formula & symmetry & method & result \\
\hline
RbAg2VBr6 & P1 & r²SCAN+U+rVV10 & μ_0M_s 0.081 T \\
monoclinic AuZrY & No. 11 & DFT (r2SCAN) & μ_0M_s 0.056 T; Fermi-level spin polarization 6 % \\